DFT results

We ran detailed balance with unit sticking on RPBE//rev-vdW-DF2 on C2H4 on Mo(321) (remark: the same calculation in rev-vdW-DF2 missed its lab check on binding energies) and found that its log10 of the desorption rate constant in s⁻¹ (200 °C) is 8.5, its log10 of the desorption rate constant in s⁻¹ (300 °C) is 10.0 and its log10 of the desorption rate constant in s⁻¹ (400 °C) is 11.1.